With PBE0-D3(BJ)//ωB97X-D3(BJ), we obtain for the gas-phase DEA reaction AlCl(NH3) + e⁻ → Al(NH3) + Cl⁻ (remark: not checked against measurements; a structure keeps a stray imaginary mode) a thermodynamic threshold energy at 0 K of 1.52 eV.

Calculations on a C atom (bonded to O and Ru, and to 3 Mo of the surface; one of 3 alike) of intact adsorbed tricarbonyl(2,3-dimethylbutadiene)ruthenium on bare Mo(110) (coverage 0.89 per nm²) with PBEsol ΔSCF on r²SCAN+rVV10 geometries (remark: not checked against measurements; at best metastable, as a reacted form is lower) yield a C 1s CLS with the bare-surface work function added, vs. gaseous Ru(dmbd)(CO)3 (C site bonded to O and Ru) of -3.28 eV.

With ωB97M-V//ωB97X-D3(BJ), we obtain for gaseous PtBr2⁺ (cation of: platinum dibromide) (remark: a ground state's spin is unsure) a spin multiplicity of the ground state of 2.

Calculations on gaseous V(OMe) (name: methoxovanadium) with B2GP-PLYP-D3(BJ)//ωB97X-D3(BJ) (remark: the triplet is spin-contaminated, so the true gap may differ much) yield an electronic energy of the S = 1 state relative to the S = 2 state of 0.41 eV.

Calculations on I transfer to the surface, SiI3OC(CH3)(CHC(CH3)(O))* → SiI2OC(CH3)(CHC(CH3)(O))* + I*, on Si-terminated CoSi2(111) with harmonic transition-state theory on r²SCAN+rVV10//rev-vdW-DF2 (remark: the same calculation in rev-vdW-DF2 missed its lab check on barriers; a lower, chelated state may have been missed) yield a log10 of the forward rate coefficient in s⁻¹ at 200 °C of 8.8, a log10 of the forward rate coefficient in s⁻¹ at 300 °C of 9.6 and a log10 of the forward rate coefficient in s⁻¹ at 400 °C of 10.1.

Calculations on an O atom (bonded to 1 In and 2 Ga; 3.18 Å from the defect) at an O vacancy (charge +2; the missing O was bonded to 1 In, 1 Ga and 2 Zn; nearest metals Ga at 2.2 Å, In at 2.4 Å, Zn at 2.7 Å, Zn at 2.9 Å and Ga at 3.3 Å) in amorphous InGaZnO4 (cooled at 270 K/ps) with r²SCAN (remark: such values missed their lab check; a learned potential made the glass) yield a C_Q (e²qQ/h) of ¹⁷O of 5.26 MHz and a η_Q of 0.32.

Calculations on InMe3 adsorbed on hydroxylated anatase TiO2(001), with 4.7 terminal OH per nm² (coverage 0.78 per nm², intact) with r²SCAN+rVV10 (remark: the real surface's reconstruction is left out) yield an adsorbate net charge from Bader analysis of 0.00 e and a change in vacuum level on adsorption of -0.07 eV.

Calculations on oxygen interstitial defect in a-In-Ga-O, In/Ga = 1/2 (site forming a peroxide in charge state 0, one O bonded to Ga (1.95 Å) and In (2.36 Å), the other to Ga (1.91 Å) and In (2.17 Å), Fermi level at the CBM, relative to ½O2) with r²SCAN (remark: a learned potential made the glass; not checked against measurements, and a related check on crystals missed; one site in one model; includes a lasting rearrangement of the glass) yield a formation energy in charge state -2 of -1.27 eV.